tetragonal YTi2S4I (P4/mmm); DFT-PBEsol; electronic density of states near the Fermi level (within about 0.2 eV) 0.483 states/eV per atom; shear modulus (VRH average) 30.83 GPa; VRH Young's modulus 79.59 GPa; second-order elastic constant C11 172.9 GPa; second-order elastic constant C12 63.74 GPa; second-order elastic constant C13 16.08 GPa
trigonal ordered Ga0.5Al0.5N (P3m1), Pb_Ga center (site 1 of 2), 25% Pb; PBE+D3; calculated occupied-unoccupied gap 0.000 eV
trigonal SnGe2Se2Te (P3m1), (11-20)-oriented surface, 4.2 Å film; DFT-PBE; surface energy γ 0.16 J m⁻²
tetragonal TiNbRu2 (P4/mmm); DFT-PBEsol; cell volume per atom 14.8 Å³/atom
rhombohedral NiCO3 (nickel carbonate) (R-3c), neutral V_O center, 30-atom cell, from the pure elements; DFT-PBE; E_f 4.38 eV
tetragonal SrCu2As2 (I4/mmm); DFT-r2SCAN; electronic density of states near the Fermi level (within about 0.4 eV) 0.336 states/eV per atom
GaAlAsSb (P3m1); DFT (LDA); formation energy -0.25 eV/atom
monoclinic YCI (C2/m), free-standing 2D crystal, 1 layer; DFT (LDA); formation energy -1.12 eV/atom
rhombohedral Al3Ni2 (R-3m), (0001)-oriented surface, 9.9 Å film; DFT-PBEsol; average nearest-neighbor distance ⟨d_NN⟩ 2.476 Å; distance between the top and bottom atomic planes of the slab 7.622 Å; min. internuclear distance 2.475 Å
zinc-blende gallium phosphide (F-43m), (110)-oriented surface, 3.8 Å film; DFT-PBEsol; surface energy γ 0.71 J m⁻²; vs expt.: surface energy = 1.9 J/m² (zinc-blende, (110) face)
TiTaSiGe (Cm); DFT-PBE; electronic density of states near the Fermi level (within about 0.2 eV) 0.494 states/eV per atom; mean Fermi velocity ⟨v_F⟩ 4.451 10⁵ m/s
monoclinic Sn3Pb3Ge6Si8 (Pm); TPSS (remark: doubtful: it includes the strain energy of another functional's geometry); mixing energy relative to Sn3Ge3Si4 and Pb3Ge3Si4 in the Cm structure 2.253 meV/atom
ordered W0.5Mo0.5S2, Ga_W center in a sheet, 25% Ga; DFT-HSE06; electron affinity χ 5.47 eV
BaClBr (P4/nmm), (100) surface, 12.3 Å film; rev-vdW-DF2 (remark: doubtful: it includes the strain energy of another functional's geometry); surface energy γ 0.35 J m⁻²
Al2AsSb (R3m), (11-20) surface, 14.6 Å film; revTPSS; E_vac − E_VBM 4.96 eV
trigonal ordered AlAs0.5P0.5 (P3m1); DFT-PBEsol; cell volume per atom 21.6 Å³/atom